Simulation summary

The (100) surface of Pr2VSbO8 [I-4m2] (slab: large) was studied in r2SCAN meta-GGA, where its adsorption energy of H2O calculated with this run's functional equals -0.85 eV, its adsorption energy of NH3 calculated with this run's functional equals -0.94 eV and its H2O adsorption energy minus NH3 adsorption energy with the DFT functional chosen for this attempt equals 0.08 eV.
The (130) facet of orthorhombic Ca2BiO2(AsO4) [Cmc2_1] was studied in r2SCAN meta-GGA, where its adsorption energy of H2O calculated with this run's functional equals -1.02 eV.